Simulation summary

- amorphous InGaZnO4 quenched at 3 K/ps, In atom (neighbours O at 2.08, 2.15, 2.19, 2.24 and 2.30 Å; nearest metal Zn at 3.08 Å; 2.65 Å from the defect) at interstitial H (charge +1; as a hydroxyl; nearest metals Zn at 2.4 Å, In at 2.6 Å, In at 2.7 Å, Zn at 2.9 Å and Zn at 3.0 Å): r2SCAN ΔSCF (remark: not checked against measurements; a learned potential made the glass; without the cell's charged background, about 0.2 eV higher per unit of positive charge) In 3d binding energy relative to the average for indium in the defect-free film 0.48 eV
- single Zr adatom on a free-standing pristine 1H-MoSe2 monolayer: RPBE on r2SCAN+rVV10 geometries (remark: the same calculation in r2SCAN+rVV10 missed its lab check; a lower state that displaces an atom of the sheet isn't counted) depth of the deepest binding site below the free-atom energy (positive if bound) 2.28 eV
- alpha-quartz SiO2 [P3221], interstitial C, charge -1, spin 1/2, about C1 symmetry, nucleus: O with 2 Si at 1.61 to 1.63 Å, 2.87 Å from the atom with the most spin, the higher in isotropic coupling's size of 2 such: r2SCAN on HSE06 geometries (remark: in a test radical the isotropic part was over 25% off the all-electron value) ¹⁷O isotropic hyperfine coupling constant -6.92 MHz, axial component of the ¹⁷O hyperfine tensor, (A∥ − A_iso)/2 -3.56 MHz
- ring-C6 adsorbed on Ir(211), ring-C6: a ring of bare carbon atoms: rev-vdW-DF2 (remark: this method missed its lab check) formation energy with CH4(g) and H2(g) as reference states 10.55 eV
- Ru(cymene)(chd) adsorbed on Ru(0001) precovered with 5.0 H per nm², 1.59 nm² cell, chd: 1,3-cyclohexadiene, cymene: p-cymene: rev-vdW-DF2 (remark: the search may have missed a lower arrangement of the layer) total net Bader charge summed over the adsorbate atoms -0.07 e, work-function difference between the surface with and without the adsorbate -1.36 eV, maximum harmonic vibrational wavenumber of the adsorbate 3082 cm-1
- gaseous IrO2F, name: fluorodioxoiridium: ωB97M-V without VV10//ωB97X-D3(BJ) net dipole moment 0.79 D
- neutral As atom interacting with a neutral Re atom in vacuum, lowest state found, E(AB) − E(A) − E(B): scalar-relativistic ωB97M-V (remark: not checked against measurements) interaction energy at a separation of 0.8 Å 496.0 eV, interaction energy at a separation of 0.9 Å 303.4 eV
- RhAl [Pm-3m], randomly placed Al atoms on Rh sites, 6.1 per 100 lattice sites, or 12% of the Rh sites, atoms at rest, averaged over directions: r2SCAN + Kubo-Greenwood on PBEsol geometries (remark: not checked against measurements) residual resistivity ρ0 95.9 μΩ cm, ratio of residual resistivity ρ0 to defect content 16 μΩ cm per % of sites
- anatase TiO2, Li at an interstitial site: DD-RSH-CAM (remark: a lower state may be missing; this method missed its lab check) most positive stable charge 1 e, lower end of the stable charge-state range 0.00 e
- amorphous HfO2 with 6.7 OH/nm², reaction O-H* + HfCp(NMe2)3 → O-Hf(C5H5)(NMe2)2* + HNMe2 (HfCp(NMe2)3 = (cyclopentadienyl)tris(dimethylamido)hafnium) at a full inhibitor layer of bis(dimethylamino)dimethylsilane (bound by SiMe2(NMe2)2 + H* → SiC4H12N* + C2H7N; 1.7 per nm²), less one molecule per cell,, 1.19 nm² supercell, gas pressure 10 Pa: transition-state theory on HSE06-D3(BJ)//r2SCAN+rVV10 (remark: not checked against measurements; from a constrained structure, not a true saddle; one patch of a glass that a learned potential made; with estimated vibrations) Arrhenius parameter Ea for the rate constant from the adsorbed state at 250 °C 0.56 eV, decadic logarithm of the rate coefficient in s⁻¹ for reaction out of the adsorbed state at 250 °C 2.7, log10 of the reverse rate constant in s⁻¹ at 250 °C 9.7, log10 of the reaction probability per surface collision at 250 °C -1.2
- hexagonal La2O3 [P-3m1], Mo dopant on a La site: r2SCAN with HSE06 band edges (remark: less sure for a partly filled d or f shell; r2SCAN misplaces the host's 4f levels; a charge may not be stable; the host's gap may be too narrow) charge-state transition level (−2/−3) referenced to the VBM 5.14 eV, charge-state transition level (−2/−3) under the CBM 0.14 eV
- 3C-SiC, B–P complex (B_{C}–P_{Si}), ground-state configuration in each charge state: HSE06 hybrid DFT (remark: not checked against measurements) lowest principal elastic dipole moment at charge +1 and EF = Ev (positive sign: defect expands the lattice) -2.8 eV, middle principal elastic dipole moment at charge +1, Fermi level at VBM (sign convention: positive expands the crystal) 5.7 eV, maximum eigenvalue of the elastic dipole tensor Pij for q = +1 and EF = E_VBM (positive = expansive) 6.6 eV
- water attack on the SiN_x model cluster Si(NH2)3-NHSiH3 in the aqueous phase with rupture of the Si–N bond, 3 additional explicit water molecules, pure water, associative mechanism: ωB97M-V/SMD//B3LYP-D4 (remark: this method missed its lab check; ωB97M-V's Si-N barriers are far below those from measured etch rates) Gibbs free energy barrier at 25 °C (largest rise from the reactants or any preceding minimum) 77.1 kJ/mol, log10(k_Eyring/s⁻¹) per bond at 25 °C in pure water -0.7
- Al3Nb [I4/mmm], Al vacancy, D0_22 structure: DFT (PBEsol) (remark: the same calculation in r2SCAN missed its lab check on diffusion in compounds) basal-plane migration energy 0.89 eV, activation enthalpy of diffusion perpendicular to c, ΔHf + ΔHm, at stoichiometry and 300 °C 2.88 eV, basal-plane migration barrier relative to the lowest metastable state on the path 0.51 eV, activation energy for migration along [001] 1.21 eV, activation energy for diffusion along c (formation + migration), stoichiometric crystal at 300 °C 3.20 eV
- fluorosilicate glass (SiOF) with 7% F (modelled as Si36F8O68), reaction Si-F + HCl → Si-Cl + HF of one molecule with one Si-F bond, at one 1.58 Å bond picked for a low product, with the attacked Si bonded to 1 F and 3 O, and the leaving F to 1 Si, before the molecule comes: r2SCAN+rVV10 (remark: the glass is a bond-switching model) atoms-in-molecules (AIM) charge on the Si undergoing attack 3.28 e, partial charge (Bader) on the leaving F -0.84 e
- the reaction Mo((CH3)3CN)2(NH)* → Mo((CH3)3CN)2* + NH* on Mo/N-terminated β-Mo2N(001): r2SCAN+rVV10//rev-vdW-DF2 (remark: this method puts whole depositions too far uphill; the program warned about an electronic state) energy of reaction with all species adsorbed separately -0.25 eV